Calculated properties

PET-MAD-S 1.6 (machine-learned potential) predicts that tetragonal yttrium scandium indium nitride (YSc2InN4) (I4/mmm) has a lowest optical-branch frequency at the BZ center (negative for an imaginary mode) of 161.5 cm^-1. DFT (PBEsol) gives CeNiAs (P63/mmc) a lowest optical-branch frequency at the BZ center (negative for an imaginary mode) of 34.35 cm^-1. DFT (PBE) predicts that tetragonal ordered InP0.5As0.5 (I-42d) has a lowest optical-branch frequency at the BZ center (negative for an imaginary mode) of 55.20 cm^-1. PET-OMAD-S (machine-learned potential) predicts that monoclinic CuGaSeTe (Cc) has a lowest optical-branch frequency at the BZ center (negative for an imaginary mode) of 54.29 cm^-1. PET-OMat-S (machine-learned potential) gives rhombohedral MgZn4SSe4 (R3m) a lowest optical-branch frequency at the BZ center (negative for an imaginary mode) of 34.91 cm^-1. PET-OMat-S+D3(BJ) (machine-learned potential) predicts that orthorhombic Sb2S2BrI (Pmn21) has a lowest optical-branch frequency at the BZ center (negative for an imaginary mode) of 30.03 cm^-1. PBE+D3(BJ) gives BiSbN2F2 (C2/c) a lowest optical-branch frequency at the BZ center (negative for an imaginary mode) of 86.03 cm^-1. MEAM (force field) predicts that monoclinic Mg-Al compound MgAl4 (C2/m) has a lowest optical-branch frequency at the BZ center (negative for an imaginary mode) of 144.2 cm^-1. PET-OMat-S+D3(BJ) (machine-learned potential) predicts that orthorhombic Ti4N4Cl3Br (Fmm2) has a lowest optical-branch frequency at the BZ center (negative for an imaginary mode) of 73.24 cm^-1. PET-MAD-S 1.6 (machine-learned potential) gives orthorhombic titanium niobium silicide (TiNbSi4) (Amm2) a lowest optical-branch frequency at the BZ center (negative for an imaginary mode) of 155.3 cm^-1. DFT (PBEsol) gives hexagonal WSiC2 (P63mc) a lowest optical-branch frequency at the BZ center (negative for an imaginary mode) of 49.63 cm^-1. DFT (PBEsol) predicts that WMoSi4 (Cmmm) has a lowest optical-branch frequency at the BZ center (negative for an imaginary mode) of 175.0 cm^-1.